First-principles data

- Sc6SnAs2S3 (space group C2/m): r2SCAN meta-GGA L* (CIELAB colour) 68, CIELAB red-green coordinate a* -1, CIELAB b* (+ yellow, − blue) 3, CIELAB chroma C* 4
- scandium zinc germanide ScZnGe2 (space group I4/mmm): r2SCAN meta-GGA L* (CIELAB colour) 80, CIELAB red-green coordinate a* -1, CIELAB b* (+ yellow, − blue) 0.00, CIELAB chroma C* 1
- Zr3Co2Ir intermetallic (space group Cmmm): r2SCAN meta-GGA L* (CIELAB colour) 74, CIELAB red-green coordinate a* 0.00, CIELAB b* (+ yellow, − blue) -1, CIELAB chroma C* 1
- Pd3SbTe (space group Pmc21): r2SCAN meta-GGA L* (CIELAB colour) 81, CIELAB red-green coordinate a* -3, CIELAB b* (+ yellow, − blue) 7, CIELAB chroma C* 8
- Mg3Pt2 (space group P-3m1): r2SCAN meta-GGA L* (CIELAB colour) 81, CIELAB red-green coordinate a* 0.00, CIELAB b* (+ yellow, − blue) -2, CIELAB chroma C* 2
- MoRh2Pt intermetallic (space group Ama2): r2SCAN meta-GGA L* (CIELAB colour) 85, CIELAB red-green coordinate a* 0.00, CIELAB b* (+ yellow, − blue) -4, CIELAB chroma C* 4
- Sc4Pt5Cu (space group P4/mmm): r2SCAN meta-GGA L* (CIELAB colour) 72, CIELAB red-green coordinate a* 0.00, CIELAB b* (+ yellow, − blue) 6, CIELAB chroma C* 6
- Ta2Nb3Al intermetallic (space group Cmmm): r2SCAN meta-GGA L* (CIELAB colour) 82, CIELAB red-green coordinate a* -1, CIELAB b* (+ yellow, − blue) 10, CIELAB chroma C* 10
- CaZn6Al (space group P4/mmm): r2SCAN meta-GGA L* (CIELAB colour) 86, CIELAB red-green coordinate a* 7, CIELAB b* (+ yellow, − blue) 3, CIELAB chroma C* 7
- MgHfPdPt intermetallic (space group F-43m): r2SCAN meta-GGA L* (CIELAB colour) 72, CIELAB red-green coordinate a* 15, CIELAB b* (+ yellow, − blue) 14, CIELAB chroma C* 20
- Y8SiSe3S3 (space group R-3m): r2SCAN meta-GGA L* (CIELAB colour) 66, CIELAB red-green coordinate a* 3, CIELAB b* (+ yellow, − blue) 13, CIELAB chroma C* 13
- copper vanadium sulfide CuV4S8 (space group F-43m): r2SCAN meta-GGA L* (CIELAB colour) 64, CIELAB red-green coordinate a* 7, CIELAB b* (+ yellow, − blue) 0.00, CIELAB chroma C* 7
- BaCaPd4In2 intermetallic (space group P-6m2): r2SCAN meta-GGA L* (CIELAB colour) 77, CIELAB red-green coordinate a* -3, CIELAB b* (+ yellow, − blue) 10, CIELAB chroma C* 10
- BaMg3 intermetallic (space group Cmcm): r2SCAN meta-GGA L* (CIELAB colour) 88, CIELAB red-green coordinate a* -1, CIELAB b* (+ yellow, − blue) -2, CIELAB chroma C* 2
- Sr2Ca2Mg (space group I4/mmm): r2SCAN meta-GGA L* (CIELAB colour) 80, CIELAB red-green coordinate a* 5, CIELAB b* (+ yellow, − blue) 10, CIELAB chroma C* 11
- europium magnesium hydride EuMg2H6 (space group P4/mmm): r2SCAN meta-GGA L* (CIELAB colour) 44, CIELAB red-green coordinate a* 0.00, CIELAB b* (+ yellow, − blue) 6, CIELAB chroma C* 6
- Sc4NCl5 (space group C2/m): r2SCAN meta-GGA L* (CIELAB colour) 71, CIELAB red-green coordinate a* -13, CIELAB b* (+ yellow, − blue) 8, CIELAB chroma C* 16
- Sc4PdPt2Zn (space group R-3m): r2SCAN meta-GGA L* (CIELAB colour) 67, CIELAB red-green coordinate a* 9, CIELAB b* (+ yellow, − blue) 17, CIELAB chroma C* 19
- europium cadmium antimonide EuCd2Sb2 (space group P-3m1): r2SCAN+rVV10 L* (CIELAB colour) 73, CIELAB red-green coordinate a* -2, CIELAB b* (+ yellow, − blue) -2, CIELAB chroma C* 3
- Th2Zn17-type Dy2Zn17: r2SCAN meta-GGA L* (CIELAB colour) 81, CIELAB red-green coordinate a* 2, CIELAB b* (+ yellow, − blue) -6, CIELAB chroma C* 6
- CaYAg2Ga4 (space group Amm2): r2SCAN meta-GGA L* (CIELAB colour) 80, CIELAB red-green coordinate a* 0.00, CIELAB b* (+ yellow, − blue) 3, CIELAB chroma C* 3
- Zr3Al intermetallic (space group Pm-3n): r2SCAN meta-GGA L* (CIELAB colour) 82, CIELAB red-green coordinate a* 4, CIELAB b* (+ yellow, − blue) -1, CIELAB chroma C* 4
- V7Co intermetallic (space group I4/mmm): r2SCAN meta-GGA L* (CIELAB colour) 82, CIELAB red-green coordinate a* 3, CIELAB b* (+ yellow, − blue) 7, CIELAB chroma C* 7
- CaYCuGa intermetallic (space group F-43m): r2SCAN meta-GGA L* (CIELAB colour) 73, CIELAB red-green coordinate a* 1, CIELAB b* (+ yellow, − blue) -4, CIELAB chroma C* 4
- Ca7Al13 intermetallic (space group P-3m1): r2SCAN meta-GGA L* (CIELAB colour) 80, CIELAB red-green coordinate a* -2, CIELAB b* (+ yellow, − blue) -2, CIELAB chroma C* 3
- yttrium scandium selenide Y2ScSe4 (space group Imma): r2SCAN+rVV10 L* (CIELAB colour) 51, CIELAB red-green coordinate a* -3, CIELAB b* (+ yellow, − blue) -15, CIELAB chroma C* 15
- calcium gold germanide Ca2Au3Ge2 (space group C2/m): r2SCAN meta-GGA L* (CIELAB colour) 80, CIELAB red-green coordinate a* -1, CIELAB b* (+ yellow, − blue) 4, CIELAB chroma C* 4
- Nd2Re3Si5 (space group P4/mnc): r2SCAN meta-GGA L* (CIELAB colour) 71, CIELAB red-green coordinate a* 0.00, CIELAB b* (+ yellow, − blue) 2, CIELAB chroma C* 2
- Mg2CuAu5 intermetallic (space group Pbam): r2SCAN meta-GGA L* (CIELAB colour) 84, CIELAB red-green coordinate a* 6, CIELAB b* (+ yellow, − blue) 4, CIELAB chroma C* 7
- La2Pd2Ag3 intermetallic (space group C2/m): r2SCAN meta-GGA L* (CIELAB colour) 74, CIELAB red-green coordinate a* 2, CIELAB b* (+ yellow, − blue) 6, CIELAB chroma C* 7
- SrLaGaGe (space group Amm2): r2SCAN meta-GGA L* (CIELAB colour) 73, CIELAB red-green coordinate a* -1, CIELAB b* (+ yellow, − blue) -3, CIELAB chroma C* 3
- cobalt aluminum boride Co2AlB2 (space group P4/mbm): r2SCAN meta-GGA L* (CIELAB colour) 68, CIELAB red-green coordinate a* 6, CIELAB b* (+ yellow, − blue) 2, CIELAB chroma C* 6